Hf5SnC6 (P-62m, no. 189) by PET-MAD-S 1.6 (machine-learned potential) → ΔE_f -0.54 eV/atom
LaMnSi2 (Cmcm, no. 63) by PBEsol → ΔE_f -0.65 eV/atom
Si3As4 (P-43m, no. 215) by PBE → ΔE_f -0.01 eV/atom
PbS (P63mc, no. 186) by PBE → ΔE_f -0.50 eV/atom; vs experimental value: PbS (Fm-3m): formation enthalpy -100 kJ/mol (298 K)
Sr2ZrTiO6 (I4/m) by r2SCAN+D3(BJ) (remark: doubtful: it includes the strain energy of another functional's geometry) → ΔE_f -3.56 eV/atom
ordered Ga0.75Al0.25N (Cm, no. 8) by WC (remark: doubtful: it includes the strain energy of another functional's geometry) → ΔE_f -0.96 eV/atom
Al6PSb3As2 (Pm, no. 6) by r2SCAN → ΔE_f -0.41 eV/atom
MgZn2Si3N6 (P31m) by WC → ΔE_f -0.87 eV/atom
PdPt2Ni3Ge2Si (Pm, no. 6) by r2SCAN (remark: doubtful: it includes the strain energy of another functional's geometry) → ΔE_f -0.44 eV/atom
2H-GaS, freestanding sheet, 1-layer slab by LDA (remark: doubtful: it includes the strain energy of another functional's geometry) → ΔE_f -0.69 eV/atom
In2GaSb3 (Imm2, no. 44) by MACE-MPA-0 (machine-learned potential) → ΔE_f -0.13 eV/atom
ordered Sc0.5Ga0.25Al0.25N (I-4, no. 82) by PET-OMat-S (machine-learned potential) → ΔE_f -1.26 eV/atom